Simulation summary

DFT-HSE06 run on aluminum nitride (AlN), complex of a Ga-on-Al substitution and a Hf-on-Al substitution (Ga_Al–Hf_Al), lowest-energy configuration for each charge state (remark: not checked against measurements) finished: V_rel (q = 0) = 11.6 Å3, formation energy sensitivity to equibiaxial tensile strain in the (001) plane for the defect with charge 0, ∂E_form/∂ε = -239 meV/%, lowest slope of formation energy vs. tensile strain among defect orientations, uniaxial stress along [100], charge 0 = -89 meV/%, strain derivative of the defect formation energy for uniaxial stress along [100] (tensile strain positive), charge state 0, maximum over defect orientations = -76 meV/%
DD-r²SCAN run on wurtzite GaN (P63mc), F on N's site next to a vacancy of Ga, in its lowest form at each charge (remark: the spin is unsure; not checked against measurements) finished: defect relaxation volume in charge state +1 at EF = E_VBM = 5.4 Å3, defect relaxation volume in charge state +1 at EF = E_CBM = 11.4 Å3, ∂E^f/∂ε_biax, (001) plane, tensile ε > 0, q = +1, EF = VBM = -147 meV/%, strain sensitivity of the defect formation energy under [100] uniaxial tensile stress, signed minimum over orientations (q = +1, Fermi level at VBM) = -58 meV/%, max ∂E_form/∂ε for [100] uniaxial stress, tension positive, maximum taken over orientations, charge state q = +1, εF = VBM = -32 meV/%
DD-r²SCAN run on α-aluminium oxide, complex of an Y-on-Al substitution and a Zn-on-Al substitution (Y_Al–Zn_Al), lowest-energy configuration for each charge state (remark: not checked against measurements) finished: defect relaxation volume in charge state -1 at EF = E_VBM = 19.2 Å3, defect relaxation volume in charge state -1 at EF = E_CBM = 11.1 Å3, ∂E^f/∂ε_biax, (001) plane, tensile ε > 0, q = -1, EF = VBM = -686 meV/%, strain sensitivity of the defect formation energy under [100] uniaxial tensile stress, signed minimum over orientations (q = -1, Fermi level at VBM) = -263 meV/%, max ∂E_form/∂ε for [100] uniaxial stress, tension positive, maximum taken over orientations, charge state q = -1, εF = VBM = -220 meV/%